Simulation summary

DFT-PBEsol run on RbKMg2F6 in P4/mmm finished: E_form = -3.3 eV/atom